DFT results

- Mo4 N2 P1 Sn1 (P-6m2): DFT (r2SCAN) N(E) within ~0.2 eV of E_F 0.390 states/eV per atom
- C2 Si1 V1 W2 (Amm2): hybrid DFT (HSE06) N(E) within ~0.2 eV of E_F 0.362 states/eV per atom
- C1 Hf2 In1 (R-3m): SCAN+rVV10 N(E) within ~0.2 eV of E_F 0.210 states/eV per atom, avg. Fermi velocity v_F 6.955 10⁵ m/s
- As2 Au1 Ba2 Li1 (P-6m2): DFT (LDA) N(E) within ~0.2 eV of E_F 0.028 states/eV per atom
- Al1 Ga1 Hf2 (Fm-3m): DFT (r2SCAN) N(E) within ~0.2 eV of E_F 0.963 states/eV per atom, avg. Fermi velocity v_F 4.673 10⁵ m/s
- SrAl2 (I41/amd): hybrid DFT (HSE06) N(E) within ~0.2 eV of E_F 0.519 states/eV per atom
- CaIn3Zn (I4mm): LAK N(E) within ~0.2 eV of E_F 0.197 states/eV per atom
- Ca1 Ir2 Nb1 Ti1 (I-4m2): LDA (VWN) N(E) within ~0.2 eV of E_F 0.625 states/eV per atom
- Si1 Ti3 Zn2 (P4/mmm): DFT-PBEsol N(E) within ~0.2 eV of E_F 0.905 states/eV per atom, isotropic shear modulus μ (Hill approximation) 49.14 GPa, aggregate Young's modulus Y (VRH) 130.8 GPa, second-order elastic constant C11 166.6 GPa, second-order elastic constant C12 108.2 GPa, second-order elastic constant C13 108.0 GPa
- Mg3Sc3Au2 (P-62m): DFT-PBEsol N(E) within ~0.2 eV of E_F 0.806 states/eV per atom, isotropic shear modulus μ (Hill approximation) 21.20 GPa, aggregate Young's modulus Y (VRH) 58.03 GPa, second-order elastic constant C11 110.4 GPa, second-order elastic constant C12 63.36 GPa, second-order elastic constant C13 54.03 GPa
- Al2Sn2Se3S (Fmm2), -3% uniaxial strain along [010]: HISS N(E) within ~0.2 eV of E_F 0.204 states/eV per atom, E(ε) − E(0) 2.170 meV/atom, uniaxial stress (+ tensile, − compressive) -1.116 GPa
- Co1 Pt1 Si4 (R-3m): MS0 N(E) within ~0.2 eV of E_F 0.181 states/eV per atom
- In2 Pt2 Sn1 (P-3m1): DFT-PBEsol N(E) within ~0.2 eV of E_F 0.293 states/eV per atom, unscreened plasma energy averaged over polarisation directions 4.688 eV, bare in-plane plasma frequency ω_p,ab 5.312 eV, c-axis Drude plasma frequency 3.083 eV, direction-averaged ρλ 19.75 10⁻¹⁶ Ω m², product of resistivity and electron mean free path in the ab plane 15.64 10⁻¹⁶ Ω m²
- Ta1 Ti1 Zn4 (P4/mmm), cell parameters taken from TiVZn4: HSEsol+SOC N(E) within ~0.2 eV of E_F 0.322 states/eV per atom
- Fe1 Mn1 Mo2 (F-43m): DFT-PBEsol N(E) within ~0.2 eV of E_F 0.983 states/eV per atom, avg. Fermi velocity v_F 2.612 10⁵ m/s, spin polarisation in the vicinity of the Fermi level 46.15 %, isotropic shear modulus μ (Hill approximation) 104.3 GPa, aggregate Young's modulus Y (VRH) 273.9 GPa, second-order elastic constant C11 359.9 GPa
- HfPb2 (Cmcm): HSEsol+SOC N(E) within ~0.2 eV of E_F 0.284 states/eV per atom